Computed values

VSnSe4 (space group P-3m1), ferromagnetic configuration by DFT (LDA) -> density of states within about 0.4 eV of the Fermi level 0.523 states/eV per atom, spin polarisation near the Fermi level 51.57 %, largest spin moment on one atom 1.115 μB
Cr5B2Si (space group I4/mcm) by MS2 -> density of states within about 0.4 eV of the Fermi level 0.867 states/eV per atom
magnetite (Fe3O4) (space group Fd-3m) by DFT-PBEsol -> density of states within about 0.4 eV of the Fermi level 0.450 states/eV per atom, spin polarisation near the Fermi level -74.44 %, largest spin moment on one atom 3.357 μB [measured: ordered moment = 3.82 μB (for Fe, A site, polarized neutron diffraction)]
CuTe (space group P63/mmc) by optB86b-vdW -> density of states within about 0.4 eV of the Fermi level 0.338 states/eV per atom
Y3Pt2Ga9 (space group Immm) by DFT-PBE -> density of states within about 0.4 eV of the Fermi level 0.334 states/eV per atom
Cu6MnO8 (space group R-3m), constrained to the Ni6MnO8 lattice by DFT-PBE -> density of states within about 0.4 eV of the Fermi level 0.524 states/eV per atom, spin polarisation near the Fermi level -0.27 %
MgNiS2 (space group Fd-3m) by rVV10 -> density of states within about 0.4 eV of the Fermi level 0.451 states/eV per atom, spin polarisation near the Fermi level 7.27 %, largest spin moment on one atom 1.037 μB
Si2CGe (space group Cm), ε = +2.4% along [100], all other strain components zero by PBE+D3(BJ) -> density of states within about 0.4 eV of the Fermi level 0.174 states/eV per atom
Sr2Cu3O4Br2 (space group I4/mmm), -1% uniaxial strain along [001] by DFT-PBEsol -> density of states within about 0.4 eV of the Fermi level 0.251 states/eV per atom, spin polarisation near the Fermi level 9.92 %, largest spin moment on one atom 0.460 μB, energy relative to the unstrained cell 0.312 meV/atom, uniaxial stress, positive in tension -0.403 GPa
Ni4B3 (space group C2/c), -3% (100) biaxial strain by DFT-PBEsol -> density of states within about 0.4 eV of the Fermi level 0.443 states/eV per atom
Hf2Zr3VN6 (space group C2), uniaxial [010] strain of +1.5% by DFT-PBEsol -> density of states within about 0.4 eV of the Fermi level 0.382 states/eV per atom, energy relative to the unstrained cell 2.529 meV/atom, uniaxial stress, positive in tension 4.786 GPa
PtSSe (space group P3m1), uniaxial [1-100] strain of -1% by PBE+D3(BJ) -> density of states within about 0.4 eV of the Fermi level 0.210 states/eV per atom, energy relative to the unstrained cell 0.846 meV/atom, uniaxial stress, positive in tension -1.474 GPa